Simulation summary

Compound, Method, Remark, Index of refraction at 1550 nm
non-crystalline Ge44Te24S32, r2SCAN with HSE06's shift, a learned potential made the glass, 3.416